Q: What does PBEsol+SOC give for manganese dihydride (MnH2) [Fm-3m, #225]?
A: The magnetic moment is 0.81 Bohr magnetons per atom.

Task: estimate the HSEsol result for Cu2ScGeP [I4mm, #107].
Answer: calculated band-gap energy 0.00 eV

Q: What does DFT-r2SCAN give for CuPbH6 [R-3m]?
A: The volume per atom is 9.1 Å^3/atom.

Q: What does r2SCAN+D3(BJ) give for YPd2Zn3 [P6/mmm]?
A: The formation energy from the elements is -0.67 eV per atom.

Task: estimate the DFT-HSE06 result for AlCu3Ti [Cmcm, #63].
Answer: calculated band-gap energy 0.00 eV

Q: What does mBEEF give for a 2D slab of C3NH5Br?
A: The ionization energy is 7.15 eV.

Q: What does SOGGA give for NiFe3 [Immm, #71] (pressure: 8 GPa)?
A: The volume per atom is 10.6 Å^3/atom.

Q: What does DFT (LDA) give for NaK2GeOF5 [I4mm, #107] ((110) biaxial strain, ε∥ = +2.25%, ε⊥ = 0)?
A: The calculated band-gap energy is 3.09 eV.

Q: What does SOGGA11 give for tungsten(VI) oxide (WO3) [P-421m, #113] (ε_[001] = -0.8%, uniaxial) (remark: doubtful)?
A: The hole effective mass (harmonic mean over directions) is 1.788 mₑ.

Q: What does DD-RSH-CAM give for Cs2AuBi [Cmcm]?
A: The calculated lowest direct band-gap energy E_dir is 1.416 eV.

Task: estimate the SevenNet-0 (machine-learned potential) result for CsNiF3 [Pm-3m].
Answer: bulk modulus B0 76 GPa

Q: What does DFT-r2SCAN give for Ag3Au8 [C2/m, #12] (biaxially strained by -3% in the (001) plane)?
A: The calculated band-gap energy is 0.00 eV.

Task: estimate the PBEsol+DMFT result for PdNa2O3 [C2/m, #12].
Answer: largest long-lived d-shell local moment in the paramagnetic state 0.000 μ_B and largest equal-time local magnetic moment of any d shell 1.110 μ_B

Q: What does DFT-PBEsol give for MoHfSnS6 [P3m1, #156]?
A: The calculated band-gap energy is 0.00 eV.

Q: What does DFT-PBEsol give for CoLaBa2O6 [Fm-3m, #225]?
A: The magnetic moment is 0.20 Bohr magnetons per atom.

Task: estimate the PBEsol+D3(BJ) result for tetrachlorosilane (SiCl4) [I-43m, #217] (pressure: 1.5 GPa).
Answer: me* 3.46 mₑ